α-cristobalite SiO2(101) with 4.9 single silanols per nm², band of the torsion of OH bonded to Zr (one mode per cell) at the reacting site after the step Zr-O-H* + HfCl4 → Zr-O-HfCl3* + HCl (earlier: ZrCl4 binds at O-H and loses Cl as HCl, then H2O replaces the grafted group's Cl with OH, releasing HCl (three times)), 1.6 nm² cell
functional: r2SCAN+rVV10
remark: not checked against measurements; the product may have lower forms; less sure, as it couples to atoms that were held
infrared intensity (per cell, field normal to the surface): 7.7 km/mol

NH2/H-terminated Si(100)-(2×1) (one of each per dimer, all NH2 on the same side of the dimer row), band of the C-H stretch of CH2 bonded to C and N (the lower in wavenumber of 2 such; 3 modes per cell) at the reacting site after the step N-H* + Hf(NEtMe)4 → N-Hf(NEtMe)3* + HNEtMe, 1.2 nm² cell
functional: rev-vdW-DF2
remark: not checked against measurements; the product may have lower forms
infrared intensity (per cell, field normal to the surface): 50 km/mol

NH2/NH-terminated β-Si3N4(0001) (6.0 NH2 nm⁻², 6.0 NH nm⁻²), band of the antisymmetric N-H stretch of weakly hydrogen-bonded NH2 bonded to Si (one mode per cell) at the reacting site after the step N-H* + Hf(NEtMe)4 → N-Hf(NEtMe)3* + HNEtMe, 1.5 nm² cell
functional: PBEsol
remark: not checked against measurements; the product may have lower forms; rough, from few k-points
infrared intensity (per cell, summed over both in-plane directions): 27 km/mol